Computed values

We ran HSE06-D3(BJ)//r2SCAN+rVV10 on the reaction AlMe2Cl → AlMeCl* + Me* (dissociative adsorption) on bare monoclinic HfO2(-111) (1.31 nm² cell) and found that its computed gap of the thin slab with its surface states (before the step) is 5.62 eV, its highest occupied level of the slab (before the step, relative to vacuum) is -7.55 eV and its lowest unoccupied level of the slab (before the step, relative to vacuum) is -1.94 eV.

When the reaction N2H4* → 2 NH2* on Ru(10-15) precovered with 2.2 tmm per nm² (1.35 nm² cell, tmm: trimethylenemethane) is calculated with harmonic transition-state theory on r2SCAN+rVV10//rev-vdW-DF2 (remark: the same calculation in rev-vdW-DF2 missed its lab check on clean surfaces' barriers; the layer has a lower arrangement that the search missed; counts from the reactant's rearranged layer; the search may have missed a lower arrangement of the layer), the log10 of the backward rate constant in s⁻¹ (300 °C, per site at unit coverages) is -14.3.

We ran r2SCAN ΔSCF on HSE06 geometries on a Ga atom (bonded to 3 N at 1.92 to 1.93 Å; 2.0 Å from the defect's centre; 5.9 Å into the GaN from the interface at the Ga face (0001) of GaN) at an N vacancy (charge +1; 6.0 Å into the GaN from the interface at the N face (000-1) of GaN) in a stack of Si3N4 on the polar faces of GaN (remark: atoms' shifts narrowly missed their lab check; one small model of the interface) and found that its core-level Ga 2p binding-energy shift (relative to the same atom without the defect) is 0.55 eV.

We ran optB88-vdW on HfS2 (P-3m1) (1T polytype, in tension along [10-10], other stresses relaxed) and found that its true tensile stress (at 1% tensile strain) is 1.32 GPa, its true tensile stress (at 2.5% tensile strain) is 3.23 GPa, its true tensile stress (at 5% tensile strain) is 6.16 GPa, its true tensile stress (at 7.5% tensile strain) is 8.80 GPa, its true tensile stress (at 10% tensile strain) is 11.1 GPa and its true tensile stress (at 12.5% tensile strain) is 13.1 GPa.